Zn4TeS3 (P-43m) by r²SCAN → electronic permittivity 6.08, lowest optical vibration at Γ 78 cm⁻¹, highest vibration at Γ, with the longitudinal shift 317 cm⁻¹, polar coupling factor 1/ε∞ − 1/ε0 0.0581
SbAsO4 (Pnma) by HSE → electronic permittivity 3.27, lowest optical vibration at Γ 39 cm⁻¹, highest vibration at Γ, with the longitudinal shift 947 cm⁻¹
LiNbO3-type TaLiO3 by r²SCAN → electronic permittivity 4.63, lowest optical vibration at Γ 145 cm⁻¹, highest vibration at Γ, with the longitudinal shift 917 cm⁻¹, mean frequency of the polar vibrations 184 cm⁻¹; vs experimental value: electronic permittivity 4.497 (single crystal, in the basal plane, 300 K, polarized infrared reflectivity)
ZrPbS3 (No. 62) by GGA-PBEsol → electronic permittivity 13.36, lowest optical vibration at Γ 24 cm⁻¹, highest vibration at Γ, with the longitudinal shift 397 cm⁻¹, mean frequency of the polar vibrations 96 cm⁻¹
K2(IO3)(NO3) (R3) by r²SCAN → electronic permittivity 2.42, lowest optical vibration at Γ 64 cm⁻¹, highest vibration at Γ, with the longitudinal shift 1421 cm⁻¹, mean frequency of the polar vibrations 99 cm⁻¹
La2LiSbO6 (No. 12) by r²SCAN → electronic permittivity 4.22, lowest optical vibration at Γ 87 cm⁻¹, highest vibration at Γ, with the longitudinal shift 694 cm⁻¹, mean frequency of the polar vibrations 151 cm⁻¹
RbLiSnO2 (C2/m) by r²SCAN → electronic permittivity 3.64, lowest optical vibration at Γ 41 cm⁻¹, highest vibration at Γ, with the longitudinal shift 706 cm⁻¹, birefringence within the layers 0.228
BiSbTeS2 (No. 160) by r²SCAN → electronic permittivity 17.14
ZrTiO4 (P2/c) by r²SCAN → electronic permittivity 5.66, lowest optical vibration at Γ 141 cm⁻¹, highest vibration at Γ, with the longitudinal shift 829 cm⁻¹, mean frequency of the polar vibrations 231 cm⁻¹
orthorhombic SrF2 by HSE → electronic permittivity 2.23, lowest optical vibration 54 cm⁻¹, top vibration frequency 414 cm⁻¹; vs experimental value: SrF2 (fluorite, Fm-3m): electronic permittivity 2.07 (80 K)
Sn2O3 (No. 31) by LDA → electronic permittivity 6.34, lowest optical vibration at Γ 65 cm⁻¹, highest vibration at Γ, with the longitudinal shift 739 cm⁻¹, total width of the hyperbolic ranges 373 cm⁻¹
SrCuScS3 (Cmcm) by r²SCAN → electronic permittivity 6.83, lowest optical vibration 69 cm⁻¹, highest vibration at Γ, with the longitudinal shift 345 cm⁻¹